Simulation summary

1. Y₂Ni₂SiC (space group Immm): r2SCAN meta-GGA mean Bader basin volume (Y) 15.8 Å³, mean Bader basin volume (Ni) 16.5 Å³, mean Bader basin volume (Si) 20.8 Å³, mean Bader basin volume (C) 14.1 Å³
2. Ca₂Au₄Zn₅ (space group Fmmm): r2SCAN meta-GGA mean Bader basin volume (Ca) 14.3 Å³, mean Bader basin volume (Au) 25.1 Å³, mean Bader basin volume (Zn) 16.6 Å³
3. scheelite-type sodium lanthanum tungstate (space group I4̄): r2SCAN meta-GGA mean Bader basin volume (Na) 8.6 Å³, mean Bader basin volume (La) 17.8 Å³, mean Bader basin volume (W) 10.2 Å³, mean Bader basin volume (O) 14.9 Å³
4. Sc2TiAlN (space group P4/mmm): r2SCAN meta-GGA mean Bader basin volume (Sc) 11.4 Å³, mean Bader basin volume (Ti) 13.4 Å³, mean Bader basin volume (Al) 30.5 Å³, mean Bader basin volume (N) 13.4 Å³